r²SCAN predicts that Y<sub>5</sub>IrTe<sub>4</sub> (space group C2/m, #12) (remark: the magnetic order is undecided) has a maximum local magnetic moment of 0.09 Bohr magnetons, a saturation magnetic polarisation J<sub>s</sub> of 0.05 T and an absolute DOS spin polarization at E<sub>F</sub> of 15 %.
r²SCAN predicts that half-Heusler HfRuSb has a D<sub>calc</sub> of 10.75 g/cm^3, a formation energy with respect to competing phases of 58 meV per atom, a cohesion energy of 5.67 eV atom⁻¹ and a DOS at E<sub>F</sub> of 1.12 per eV per atom.
r2SCAN+rVV10 predicts that NaCa<sub>6</sub>LaCd<sub>7</sub>As<sub>6</sub>Se<sub>6</sub> (space group Pm, #6) has a volume of 25 Å^3/atom.
r2SCANh predicts that AgCu<sub>3</sub>TiTe<sub>4</sub> (space group P-43m, #215) has a heat of formation of -0.4 eV atom⁻¹.